First-principles data

With transition-state theory on optB88-vdW//r2SCAN+rVV10, we obtain for (benzene)(1,3-cyclohexadiene)ruthenium adsorbed on a full inhibitor layer of bis(dimethylamino)dimethylsilane (bound by SiMe2(NMe2)2 + H* → SiC4H12N* + C2H7N; 0.7 per nm²) on methylated amorphous SiO2 (a model of SiOCH), with 2.8 Si-CH3 and 1.4 OH per nm² (1.45 nm² cell) (remark: not checked against measurements; one patch of a glass that a learned potential made; the slab may have a lower form; with estimated vibrations) an Arrhenius E_des for intact molecular desorption at 250 °C of 0.78 eV, a log10 k_des (k_des in s⁻¹) for desorption of the intact molecule at 150 °C of 8.6, a log10 k_des (k_des in s⁻¹) for desorption of the intact molecule at 250 °C of 10.4 and a log10 k_des (k_des in s⁻¹) for desorption of the intact molecule at 350 °C of 11.6.